At the r2SCAN+U level, Rb2MgV2O7 (P-421m) shows a magnetic moment of 0.00 Bohr magnetons per atom.
According to r2SCAN0, ordered Ba0.25Sr5.75ZrO8 (Cmmm) has a magnetic moment of 0.00 Bohr magnetons per atom.
According to r2SCAN+rVV10, In7PdSe20 (P1) has a magnetic moment of 0.00 Bohr magnetons per atom.
According to DFT-HSE06, CaNiGe2O6 (C2/c) has a magnetic moment of 0.00 Bohr magnetons per atom.